Formula; Symmetry; Case; Functional; Remark; Result
Ti2C (dititanium carbide); Fd-3m, no. 227; +1.6% (110) biaxial strain, out-of-plane dimension fixed; PW91; -; density of states within about 0.4 eV of the Fermi level 0.541 states/eV per atom
Nb4C3Hf; P6_3/mmc, no. 194; under biaxial strain of -1.5% in the (0001) plane; RPBE; -; density of states within about 0.4 eV of the Fermi level 0.531 states/eV per atom
CrTaNbC3; Amm2, no. 38; ferromagnetic configuration; r²SCAN; doubtful; "density of states within about 0.4 eV of the Fermi level 0.239 states/eV per atom; spin polarisation near the Fermi level -5.49 %"
HfZr2N3; C2/m, no. 12; ordered C2/m structure with 44% unlike-atom pairs; GGA-PBE; -; density of states within about 0.4 eV of the Fermi level 0.296 states/eV per atom
TaNb4VN6; P-6; +2% uniaxial strain along [1-100]; r²SCAN; -; "density of states within about 0.4 eV of the Fermi level 0.193 states/eV per atom; energy relative to the unstrained cell 5.397 meV/atom; uniaxial stress, positive in tension 7.984 GPa"
MnFe2Pd4Pt5; Pmm2, no. 25; -; LDA (VWN); -; "density of states within about 0.4 eV of the Fermi level 0.968 states/eV per atom; spin polarisation near the Fermi level -25.80 %; largest spin moment on one atom 3.723 μB"
InAs (indium arsenide); Cmcm, no. 63; -; SCAN; -; density of states within about 0.4 eV of the Fermi level 0.355 states/eV per atom
Ti8C5; R-3m; -; GGA-PBE; -; density of states within about 0.4 eV of the Fermi level 0.510 states/eV per atom
Nb2WMoSe8; Pmm2, no. 25; [001] axis strained uniaxially by -0.75%; GGA-PBE; doubtful: the average over energy may be far from the value at the Fermi level itself, and can even change the other way; density of states within about 0.4 eV of the Fermi level 0.470 states/eV per atom
TaW2MoSi8; P2/m, no. 10; -; r²SCAN; -; density of states within about 0.4 eV of the Fermi level 0.220 states/eV per atom
LiSr3IrO6; R-3c, no. 167; under biaxial strain of +1% in the (0001) plane; GGA-PBE; -; "density of states within about 0.4 eV of the Fermi level 0.360 states/eV per atom; spin polarisation near the Fermi level -63.13 %; largest spin moment on one atom 0.827 μB"
Pt3Ni4Ge3Si; P3m1; -0.8% biaxial strain in the (0001) plane; r²SCAN; -; density of states within about 0.4 eV of the Fermi level 0.409 states/eV per atom
PtSi (platinum silicide); Pnma, no. 62; same cell size and shape as NiSi; r²SCAN; -; density of states within about 0.4 eV of the Fermi level 0.184 states/eV per atom
C14 ScFe2; -; under biaxial strain of -1% in the (0001) plane; DFT-LDA; -; "density of states within about 0.4 eV of the Fermi level 1.153 states/eV per atom; spin polarisation near the Fermi level -4.81 %; largest spin moment on one atom 1.176 μB"
W2Hf2SeSTe6; Pm, no. 6; -; r²SCAN; -; density of states within about 0.4 eV of the Fermi level 0.305 states/eV per atom
Ga3N2P; P3m1, no. 156; -; TPSS; -; density of states within about 0.4 eV of the Fermi level 0.062 states/eV per atom
Au8WSSe6; P3m1, no. 156; -; rVV10; -; density of states within about 0.4 eV of the Fermi level 0.711 states/eV per atom
SbB2As3; P-3m1; -; r²SCAN+rVV10; -; density of states within about 0.4 eV of the Fermi level 0.292 states/eV per atom
VZr; Pm-3m, no. 221; -; GGA-PBEsol; doubtful; density of states within about 0.4 eV of the Fermi level 1.208 states/eV per atom
HfZr4VN6; Pm, no. 6; -; GGA-PBEsol; -; "density of states within about 0.4 eV of the Fermi level 0.401 states/eV per atom; spin polarisation near the Fermi level 8.87 %; largest spin moment on one atom 0.859 μB"
Ti2Sn2S5Se3; Pm, no. 6; uniaxial strain ∥ [100]: -2.4%, transverse dimensions constant; rev-vdW-DF2; -; "density of states within about 0.4 eV of the Fermi level 0.295 states/eV per atom; energy relative to the unstrained cell 4.763 meV/atom; uniaxial stress, positive in tension -2.734 GPa"
SbB5N6; P-6m2, no. 187; -; PBE+D3(BJ); -; density of states within about 0.4 eV of the Fermi level 0.155 states/eV per atom
Pt8Ge3Si5; Pm, no. 6; [100] axis strained uniaxially by +1%; r²SCAN; -; "density of states within about 0.4 eV of the Fermi level 0.256 states/eV per atom; energy relative to the unstrained cell 0.971 meV/atom; uniaxial stress, positive in tension 1.623 GPa"
Sb; R-3m; -; vdW-DF; doubtful; "density of states within about 0.4 eV of the Fermi level 0.476 states/eV per atom; energy relative to the R-3m structure 4.97 meV/atom"